Computed values

Crystal & Symmetry & System & experimental value & Method & Remark & Result \\
\hline
C₂N₄O₄Se₃ & #15 & - & - & r²SCAN+D3(BJ)-ATM & - & hole mass (harmonic mean over directions) 3.735 m_e \\
cinnabar-type HgSe & P3221 & +2.4% shear strain between [11-20] and [1-100] & unstrained HgSe (zinc blende, F-43m): hole mass = 0.78 m_e (single value) & optB88-vdW & - & hole mass (harmonic mean over directions) 1.622 m_e \\
As₄Te₃S₃ & #8 & under biaxial strain of +2.4% in the (001) plane, other dimensions fixed & - & rev-vdW-DF2 & - & hole mass (harmonic mean over directions) 0.816 m_e; energy relative to the unstrained cell 6.639 meV/atom; mean in-plane stress, positive in tension 1.699 GPa \\
CuAgSbO₃ & #7 & constrained to the CuAgBiO₃ lattice & - & PBEsol & doubtful & hole mass (harmonic mean over directions) 1.837 m_e \\
Ti2HgBr4 & C2/m & - & - & r²SCAN+rVV10 & doubtful: the gap is so narrow that the bands may be inverted & hole mass (harmonic mean over directions) 1.310 m_e \\
AgCNS & C2/c & -1% biaxial strain in the (100) plane & - & r²SCAN & - & hole mass (harmonic mean over directions) 1.268 m_e; energy relative to the unstrained cell 0.260 meV/atom; mean in-plane stress, positive in tension -0.168 GPa \\
C₇H₅NS₅ & #2 & - & - & r²SCAN+D4 & - & hole mass (harmonic mean over directions) 1.749 m_e \\
tetragonal perovskite SrHfO₃ & - & +1.5% strain along the [110] axis, no transverse cell relaxation & - & PBEsol & doubtful: two programs disagree under PBEsol & hole mass (harmonic mean over directions) 2.359 m_e \\
BiGa₂FeO₆ & #146 & - & - & r²SCAN & not the ground state & hole mass (harmonic mean over directions) 1.976 m_e; shear modulus (Hill average) 70.52 GPa; Young's modulus (Hill average) 186.2 GPa; elastic constant C11 308.6 GPa; elastic constant C12 155.8 GPa; elastic constant C13 100.3 GPa \\
LiNbIrTl & #216 & - & - & MVS & - & hole mass (harmonic mean over directions) 0.277 m_e \\
Cs4CdZnGe2 & C2/m & - & - & r²SCAN & - & hole mass (harmonic mean over directions) 0.642 m_e \\
Ge₂Bi₂S₂Te₃ & #160 & - & - & LDA & - & hole mass (harmonic mean over directions) 0.421 m_e \\
Ba₂AgSbO₆ & #87 & -1.2% [001] uniaxial strain & - & HSE06 & doubtful: two programs disagree under PBEsol & hole mass (harmonic mean over directions) 1.821 m_e \\
Sc₂GeO₅ & #15 & +2% [010] uniaxial strain & - & SG4 & doubtful & hole mass (harmonic mean over directions) 2.659 m_e \\
Rb₂PbF₂I₄ & #139 & constrained to the Cs₂PbF₂I₄ lattice & - & HSE06 & doubtful & hole mass (harmonic mean over directions) 0.878 m_e \\
Zn₂HgP₆F₆ & #12 & - & - & vdW-DF-C09 & - & hole mass (harmonic mean over directions) 2.272 m_e; shear modulus (Hill average) 28.09 GPa; Young's modulus (Hill average) 72.29 GPa; Poisson's ratio (Hill average) 0.287 \\